HSEsol+SOC gives the (001) surface plane of potassium dithiomolybdate (K2MoO2S2) (#15) (8.2 Å thick) a theoretical band gap of 3.49 eV. HSE gives the (110) surface of MnAu2Sn6 (Immm) (11.1 Å film) a theoretical band gap of 0.00 eV. HSE predicts that a slab model of the (010) surface of strontium yttrium gold selenide (SrYAuSe3) (film thickness ~8 Å, plane indexed on the ordered lattice, Te replacing the outermost Se atoms) has a theoretical band gap of 1.82 eV. r²SCAN gives HfTi3Sn2 (Amm2) a theoretical band gap of 0.00 eV. PBEsol+D3 predicts that the (110) surface plane of cesium lithium lead selenide (CsLiPbSe2) (#12) (8.6 Å thick) has a theoretical band gap of 1.98 eV. HSE predicts that a sheet of Tl2ReBr6 (C2/m) (1 layer) (remark: not the ground state) has a theoretical band gap of 2.42 eV. r²SCAN gives a slab model of the (110) surface of Hf-Ag-Cu-In compound HfAgCuIn (~14 Å thick) a theoretical band gap of 0.00 eV. LDA gives Mo3CP (#63) a theoretical band gap of 0.00 eV. HSE gives the (110) surface plane of Mn-Pd compound MnPd8 (#139) (11.6 Å thick) a theoretical band gap of 0.00 eV. PBE0 predicts that BeZnCd8S4Te6 (#6) has a theoretical band gap of 1.59 eV. r²SCAN+rVV10+SOC gives Mo2Re2S5Se3 (#6) a theoretical band gap of 0.00 eV. GGA-PBEsol predicts that LaAuAsH (#156) has a theoretical band gap of 0.18 eV. r²SCAN+D3(BJ) predicts that Ca2SCl2 (#166) has a theoretical band gap of 4.15 eV. HSE predicts that a (11-20) film of LaZrPd2Sb2 (about 9 Å thick (on the ordered crystal's own axes), with Lu for the outermost La) has a theoretical band gap of 0.00 eV. r²SCAN gives Mg3La3Au2In (P-62m) a theoretical band gap of 0.00 eV. HSE gives the (100) surface plane of magnesium gallium arsenide (MgGaAs) (#5) (11.1 Å thick) a theoretical band gap of 0.41 eV.